[LAK on r²SCAN geometries] amorphous InGaZnO4 (a-InGaZnO4), Zn atom (bonded to 4 O; 3.21 Å from the defect) at an O vacancy holding one H (charge -1; as H on metal; the missing O was bonded to 1 Ga and 2 Zn; nearest metals Ga at 1.7 Å, Zn at 1.9 Å, Zn at 2.1 Å, Ga at 3.2 Å and Ga at 3.6 Å) (remark: such values missed their lab check; a learned potential made the glass; it may ionize in a larger cell; metals trap two of the electrons, and in HSE06 such forms are almost never as stable as charge +1): quadrupole coupling C_Q of ⁶⁷Zn = -18.6 MHz